First-principles data

rhombohedral strontium phosphide (Sr2P) in #166, (11-20) face, 4.5 Å film / GGA-PBEsol / E_vac − EF: 2.62 eV
tetragonal intermetallic Ta5Nb4Pt(110) in #123, 9.3 Å film / vdW-DF-cx / E_vac − EF: 4.26 eV
Zr5S2 in C2/c, (001) surface, 15.9 Å film / BEEF-vdW / E_vac − EF: 3.73 eV
hexagonal nickel tungsten phosphide (NiWP2) in #194, (10-10) face, 5.7 Å film / HSE06 / E_vac − EF: 5.05 eV
intermetallic YPdNiIn, (110)-oriented film, about 9 Å thick, with Sn for the outermost In / r²SCAN / E_vac − EF: 3.28 eV
tetragonal intermetallic Hf3Cu(110) in #123, 8.8 Å film / rVV10 / E_vac − EF: 4.27 eV
orthorhombic intermetallic Y4ZnGa3(010) in #44, 8.6 Å film / GGA-PBEsol / E_vac − EF: 3.36 eV
Ta2NbW3Mo6 in Immm, (001) surface, 6.7 Å film / r²SCAN / E_vac − EF: 4.74 eV
AuHgS in C2/m, (001) surface, 12.9 Å film / LDA / E_vac − EF: 5.11 eV
Nb2Cu3Al in P63/mmc, (10-10) surface, 4.3 Å film / HSE12s (remark: doubtful) / E_vac − EF: 3.70 eV
tetragonal hafnium zirconium carbide (HfZr4C5) in #139, (110) face, 9.3 Å film / HSE06 / E_vac − EF: 4.07 eV
YAlC in Cmcm, (110) surface, 13.0 Å film / HSE06 / E_vac − EF: 3.21 eV
NbSeTe in R3m, sheet, 1 layer / LDA (remark: doubtful) / E_vac − EF: 5.47 eV
tetragonal intermetallic Ti2In3(110) in #83, 9.5 Å film / HSEsol / E_vac − EF: 4.24 eV
Nb2MoGa2 in P4/mbm, (101) surface, 7.8 Å film / GGA-PBEsol / E_vac − EF: 4.10 eV
hexagonal hafnium sulfide (Hf2S) in #194, (10-11) face, 11.2 Å film / GGA-PBEsol / E_vac − EF: 4.14 eV
tetragonal intermetallic TaNb8(100) in #139, 9.8 Å film / LDA / E_vac − EF: 3.35 eV
tetragonal intermetallic Pt4Cu3Sn(100) in #139, 10.0 Å film / optB88-vdW / E_vac − EF: 5.12 eV
orthorhombic iron cobalt silicide (Fe5Co6Si) in #71, (001) face, 11.8 Å film / HSE06 / E_vac − EF: 4.80 eV
tetragonal yttrium iron iridium silicide (YFeIrSi2) in #119, (100) face, 8.0 Å film / GGA-PBEsol / E_vac − EF: 4.37 eV
trigonal intermetallic NiPtBi2(11-20) in #164, 10.7 Å film / r²SCAN / E_vac − EF: 4.32 eV
BaCuZn2 in R3m, (11-20) surface, 4.3 Å film / r²SCAN / E_vac − EF: 2.74 eV
orthorhombic intermetallic IrRh(110) in #59, 11.0 Å film / r2SCAN+SOC / E_vac − EF: 5.37 eV
rhombohedral intermetallic AgZn2Ga(11-20) in #160, 4.4 Å film / HSE06 / E_vac − EF: 4.25 eV
MgNiIn in Pnma, (010) surface, 8.6 Å film / rev-vdW-DF2 / E_vac − EF: 4.18 eV
orthorhombic intermetallic SrAuIn(010) in #62, 4.7 Å film / LDA / E_vac − EF: 2.60 eV
trigonal cobalt platinum nickel silicide (CoPt2Ni2Si4) in #156, (11-20) face, 3.9 Å film / BEEF-vdW / E_vac − EF: 4.96 eV
orthorhombic cobalt boride (Co3B) in #62, (100) face, 12.7 Å film / HSE06 (remark: doubtful: the cells may be in different spin or electronic states, so their differences needn't come from the stated change) / E_vac − EF: 4.37 eV
tetragonal intermetallic Sc3Cu2Al(101) in #123, 9.2 Å film / r²SCAN / E_vac − EF: 3.59 eV
tetragonal intermetallic ZrPd2Ag(110) in #123, 9.7 Å film / HSE06 (remark: doubtful) / E_vac − EF: 4.21 eV
orthorhombic intermetallic NbCuSn(010) in #62, 3.9 Å film / GGA-PBEsol / E_vac − EF: 4.41 eV
cubic calcium rhodium boride (Ca2Rh6B) in #225, (111) face, 18.7 Å film / r²SCAN / E_vac − EF: 3.93 eV